compound; case; functional; remark; defect–domain-wall binding energy (positive = attractive) [eV]
vacancy of O at the head-to-tail 90° domain wall on (011) in polar orthorhombic (Pca21) HfO2; a twin that exchanges b and c, by the operation (a,c,b), charge 0, defect at (0.25, 0.75, 0.25) of the non-polar parent's cell, O site 3-fold in one domain and 4-fold in the other, one defect per 74 Å² of wall; r²SCAN on r²SCAN+rVV10 geometries; "not checked against measurements; the wall slides freely from some places"; 0.240